DFT results

| Crystal | Case | Method | Remark | O 1s binding energy relative to the average for oxygen in the defect-free film [eV] |
|---|---|---|---|---|
| low-density a-InGaZnO4 (ρ = 5.24 g/cm³) | O atom (neighbours Ga at 2.00 Å (which has 5 O), Zn at 2.03 Å (5 O), Zn at 2.08 Å (4 O), In at 2.10 Å (4 O); 2.91 Å from the defect) at an O vacancy (charge +2; the missing O was bonded to 1 In, 1 Ga and 1 Zn; nearest metals In at 2.6 Å, Zn at 2.9 Å and Zn at 3.4 Å) | HSE06 ΔSCF on r2SCAN geometries | not checked against measurements; a learned potential made the glass; includes a lasting rearrangement of the glass; without the cell's charged background, about 0.2 eV higher per unit of positive charge | 0.67 |